Computed values

We ran LAK + defect scattering theory on Al vacancy in Al3Zr in I4/mmm (the 4d Al site, D023 structure) (remark: not checked against measurements) and found that its Δρ0,avg/c in the dilute limit is 16.4 μΩ cm per at.%. We ran PBEsol + defect scattering theory on S_W in W in Im-3m (remark: spin-orbit coupling would change it) and found that its dilute-limit defect resistivity per at.% is 9.06 μΩ cm per at.%. When Zr_Rh in Rh in Fm-3m is calculated with RPBE + defect scattering theory, the dilute-limit defect resistivity per at.% is 2.69 μΩ cm per at.%. We ran LAK + defect scattering theory on off-center C on the Cu site in Al3Cu2 in P-3m1 (remark: not checked against measurements; may depend on the cell's size) and found that its Δρ0,avg/c in the dilute limit is 33.6 μΩ cm per at.%. We ran RPBE + defect scattering theory on Al_Si in Si2Ti in Cmcm (the 4c Si site whose nearest neighbor is Si at 2.51 Å) (remark: not checked against measurements) and found that its Δρ0,avg/c in the dilute limit is 4.15 μΩ cm per at.%. We ran LAK + defect scattering theory on Al_i in AlMo3 in Pm-3n (remark: not checked against measurements; a host atom left its site as it relaxed; another form may be the real one) and found that its dilute-limit defect resistivity per at.% is 51.3 μΩ cm per at.%. We ran PBEsol + defect scattering theory on off-center Cl on the Al site in Al3Pd2 in P-3m1 (the 1a Al site) (remark: not checked against measurements) and found that its Δρ0,avg/c in the dilute limit is 22.1 μΩ cm per at.%. When B_Si in Ni2Si in Pnma is calculated with r2SCAN + defect scattering theory (remark: not checked against measurements), the Δρ0,avg/c in the dilute limit is 5.57 μΩ cm per at.%, the dρ_0,a/dc (c → 0) is 5.04 μΩ cm per at.%, the Δρ0,b/c in the dilute limit is 5.95 μΩ cm per at.% and the specific residual resistivity along the c axis (dilute limit) is 5.71 μΩ cm per at.%. When Lu_i in Al2Lu in Fd-3m (having pushed one Al off its site) is calculated with RPBE + defect scattering theory (remark: not checked against measurements; less reliable, as a host atom has left its site), the dilute-limit defect resistivity per at.% is 49.4 μΩ cm per at.%. When off-center C on the Ni site in NiSi in Pnma is calculated with RPBE + defect scattering theory (remark: not checked against measurements), the Δρ0,avg/c in the dilute limit is 29.7 μΩ cm per at.%. When Cr_Al in Al3Sc in Pm-3m is calculated with PBEsol + defect scattering theory (remark: not checked against measurements; the functionals differ widely), the dilute-limit defect resistivity per at.% is 17.8 μΩ cm per at.%. We ran PBEsol + defect scattering theory on Va_Mo in MoSi2 in I4/mmm (remark: not checked against measurements; only the initial slope, as a whole at.% may add far less) and found that its Δρ0,avg/c in the dilute limit is 89.4 μΩ cm per at.%.